DFT results

unsupported (111) thin film of fluorite-structured CeO₂ (Fm-3m) with 5 cation layers, with 7 H2O taken up on each face per 51 Å² cell
functional: r2SCAN+rVV10
remark: not checked against measurements; some molecules are loosely bound and turn easily; sensitive to the arrangement of H; the k-mesh can miss a band edge
electron affinity from the bulk CBM, averaged over both surfaces: 3.82 eV

non-crystalline SiO₂ with 4.1 surface OH groups per square nanometer, reaction O-H* + SiH3Cl → O-SiH3* + HCl, 1.45 nm² cell
functional: HSE06-D3(BJ)//r2SCAN+rVV10
remark: r2SCAN+rVV10 missed its lab check on barriers; one patch of a glass that a learned potential made; the adsorbed and transition states count from slightly different forms of the surface; the reference surface relaxed to a lower form; the slab has a lower form
activation energy from the adsorbed state: 1.09 eV

α-Al₂O₃, substitutional Zn on the Al site, charge -1, no free-carrier scattering, 1e20 defects/cm³, averaged over directions
functional: PBEsol (partly with r2SCAN force constants) + T-matrix and Boltzmann transport
remark: the same calculation in r2SCAN missed its lab check on dopants that give free carriers
lattice thermal conductivity at 300 K with defect scattering from the mass difference only: 32.5 W/(m K)

bare Cu(111), reaction Ru(EtCp)2 → C14H17Ru* + H* (by C-H scission; Ru(EtCp)2 = bis(ethylcyclopentadienyl)ruthenium) at a full inhibitor layer of benzenethiol (bound by PhSH → C6H5S* + ½ H2; 5.4 per nm²), less one molecule per cell,, 1.48 nm² cell, gas at 10 Pa
functional: transition-state theory on optB88-vdW//r2SCAN+rVV10
remark: not checked against measurements; an unconfirmed saddle; assumes that the H is carried off; the inhibitors move aside, over an unknown barrier; with estimated vibrations
common logarithm of the net per-site reaction rate in s⁻¹ at 150 °C, competition from other reactions ignored: -24.9
common logarithm of the net per-site reaction rate in s⁻¹ at 250 °C, competition from other reactions ignored: -20.3
common logarithm of the net per-site reaction rate in s⁻¹ at 350 °C, competition from other reactions ignored: -17.1